[r2SCAN] Ti4Ir5Zn in P4/mmm, #123: unscreened free-carrier plasma energy ħω_p = 3.91 eV, lowest of the three principal unscreened plasma energies = 2.33 eV, lowest bulk plasmon energy = 13.46 eV, solar energy absorption of an opaque layer = 43 %, visible light transmission (VLT) through a 10 nm film = 17 %, width of the hyperbolic frequency range = 0.00 eV
[r2SCAN] Mg15In4Sn in P4/mmm: unscreened free-carrier plasma energy ħω_p = 6.90 eV, lowest of the three principal unscreened plasma energies = 6.44 eV, lowest bulk plasmon energy = 11.59 eV, negative of the ratio of the real to the imaginary part of the permittivity at 633 nm = 1.3, solar energy absorption of an opaque layer = 19 %, visible light transmission (VLT) through a 10 nm film = 17 %